Simulation summary

Within GGA-PBEsol, orthorhombic Ba2HfTiRh2P4 (space group C222) is found to have a longitudinal wave velocity of the polycrystalline aggregate of 4.333 km/s, a vt (polycrystal) of 2.248 km/s and a Debye temperature (elastic) of 273.1 K.

Within GGA-PBEsol, orthorhombic LaCaNiCu (space group Amm2) is found to have a longitudinal wave velocity of the polycrystalline aggregate of 3.713 km/s, a vt (polycrystal) of 1.896 km/s and a Debye temperature (elastic) of 224.9 K.